* Mo in #229, freestanding 1.27-nm-diameter nanowire oriented along the [110] direction, temperature 300 K, axial current flow, 36 atoms in the 1D unit cell: RPBE on rescaled r²SCAN geometries (remark: not checked against measurements; the k-mesh may miscount a channel) ballistic conductance at E − E$_F$ = -0.2 eV 7.97 G₀, ballistic conductance at E − E$_F$ = -0.1 eV 8.29 G₀, ballistic conductance at E − E$_F$ = +0.1 eV 12.0 G₀, ballistic conductance at E − E$_F$ = +0.2 eV 10.4 G₀
* Cu in Fm-3m, free-standing 0.99 nm diameter [111] nanowire, 42 atoms per repeat, 300 K, current along the wire: RPBE on rescaled r²SCAN geometries (remark: not checked against measurements) ballistic Landauer conductance 7.74 G₀, Sharvin conductance per unit cross section G$_{Sh}$/A 0.734 ×10¹⁵ S/m², specific ballistic conductance (G/A) divided by its bulk value 0.689, (σ/τ)/(σ/τ)_bulk at equal constant τ 0.487
* Al$_3$Sc in #221, freestanding 0.46-nm-diameter nanowire oriented along the [100] direction, 4 atoms per unit cell, composition Al$_3$Sc, T = 300 K, transport along the wire axis: PBEsol on rescaled r²SCAN geometries (remark: not checked against measurements) ballistic Landauer conductance 3.06 G₀, Sharvin conductance per unit cross section G$_{Sh}$/A 1.43 ×10¹⁵ S/m², specific ballistic conductance (G/A) divided by its bulk value 2.45, (σ/τ)/(σ/τ)_bulk at equal constant τ 1.06, majority-spin fraction of the ballistic conductance 53 %
* Co in P63/mmc, free-standing 0.45 nm diameter [0001] nanowire, 6 atoms per repeat, 300 K, current along the wire: RPBE on rescaled PBEsol geometries (remark: not checked against measurements) ballistic Landauer conductance 4.13 G₀, Sharvin conductance per unit cross section G$_{Sh}$/A 1.95 ×10¹⁵ S/m², specific ballistic conductance (G/A) divided by its bulk value 1.46, (σ/τ)/(σ/τ)_bulk at equal constant τ 1.73, majority-spin fraction of the ballistic conductance 36 %
* WSi2 in I4/mmm, free-standing 1.03 nm diameter [001] nanowire, 48 atoms per repeat, as W16Si32, 300 K, current along the wire: PBEsol + non-self-consistent spin-orbit coupling on rescaled r²SCAN geometries (remark: not checked against measurements) ballistic conductance at E − E$_F$ = -0.2 eV 8.93 G₀, ballistic conductance at E − E$_F$ = -0.1 eV 7.00 G₀, ballistic conductance at E − E$_F$ = +0.1 eV 5.56 G₀, ballistic conductance at E − E$_F$ = +0.2 eV 5.39 G₀
* Au in #225, freestanding 1.56-nm-diameter nanowire oriented along the [100] direction, temperature 300 K, axial current flow, 45 atoms in the 1D unit cell: PBEsol on rescaled r²SCAN geometries (remark: not checked against measurements) ballistic Landauer conductance 17.3 G₀, Sharvin conductance per unit cross section G$_{Sh}$/A 0.714 ×10¹⁵ S/m², specific ballistic conductance (G/A) divided by its bulk value 0.808, (σ/τ)/(σ/τ)_bulk at equal constant τ 0.678
* Mo$_3$Al in #223, freestanding 0.6-nm-diameter nanowire oriented along the [111] direction, 16 atoms per unit cell, composition Al$_4$Mo$_{12}$, T = 300 K, transport along the wire axis: PBEsol + non-self-consistent spin-orbit coupling on rescaled r²SCAN geometries (remark: not checked against measurements; functionals differ widely on its moments; its moments gain little, and may vanish with more k-points; run without spin, though it may be magnetic) ballistic conductance at E − E$_F$ = -0.2 eV 0.867 G₀, ballistic conductance at E − E$_F$ = -0.1 eV 0.968 G₀, ballistic conductance at E − E$_F$ = +0.1 eV 0.949 G₀, ballistic conductance at E − E$_F$ = +0.2 eV 1.09 G₀
* CoSi in P213, free-standing 0.75 nm diameter [111] nanowire, 32 atoms per repeat, as Co16Si16, 300 K, current along the wire: RPBE on rescaled r²SCAN geometries (remark: not checked against measurements; partly reconstructed from the ideal cut; a lower magnetic state may have been missed) ballistic conductance at E − E$_F$ = -0.2 eV 0.963 G₀, ballistic conductance at E − E$_F$ = -0.1 eV 1.27 G₀, ballistic conductance at E − E$_F$ = +0.1 eV 1.46 G₀, ballistic conductance at E − E$_F$ = +0.2 eV 0.999 G₀
* NiSi$_2$ in #225, freestanding 0.81-nm-diameter nanowire oriented along the [110] direction, 15 atoms per unit cell, composition Ni$_5$Si$_{10}$, T = 300 K, transport along the wire axis: PBEsol on rescaled r²SCAN geometries (remark: not checked against measurements; run without spin, though it may be magnetic) ballistic Landauer conductance 4.06 G₀, Sharvin conductance per unit cross section G$_{Sh}$/A 0.613 ×10¹⁵ S/m², specific ballistic conductance (G/A) divided by its bulk value 1.05, (σ/τ)/(σ/τ)_bulk at equal constant τ 0.785
* Ir in #225, freestanding 0.97-nm-diameter nanowire oriented along the [110] direction, temperature 300 K, axial current flow, 14 atoms in the 1D unit cell: r²SCAN (remark: not checked against measurements; magnetic here, unlike the bulk, perhaps spuriously; functionals differ widely on its moments) ballistic conductance at E − E$_F$ = -0.2 eV 17.7 G₀, ballistic conductance at E − E$_F$ = -0.1 eV 17.3 G₀, ballistic conductance at E − E$_F$ = +0.1 eV 15.3 G₀, ballistic conductance at E − E$_F$ = +0.2 eV 17.4 G₀
* PtAl in #198, freestanding 0.55-nm-diameter nanowire oriented along the [100] direction, 8 atoms per unit cell, composition Al$_4$Pt$_4$, T = 300 K, transport along the wire axis: PBEsol on rescaled r²SCAN geometries (remark: not checked against measurements; partly reconstructed from the ideal cut) ballistic Landauer conductance 4.90 G₀, Sharvin conductance per unit cross section G$_{Sh}$/A 1.60 ×10¹⁵ S/m², specific ballistic conductance (G/A) divided by its bulk value 7.67, (σ/τ)/(σ/τ)_bulk at equal constant τ 13.6
* TaP in #109, freestanding 1.2-nm-diameter nanowire oriented along the [100] direction, 24 atoms per unit cell, composition Ta$_{12}$P$_{12}$, T = 300 K, transport along the wire axis: RPBE on rescaled r²SCAN geometries (remark: not checked against measurements; functionals differ widely on its moments; another spin state competes; the k-mesh may miscount a channel) ballistic conductance at E − E$_F$ = -0.2 eV 4.72 G₀, ballistic conductance at E − E$_F$ = -0.1 eV 5.51 G₀, ballistic conductance at E − E$_F$ = +0.1 eV 5.36 G₀, ballistic conductance at E − E$_F$ = +0.2 eV 5.36 G₀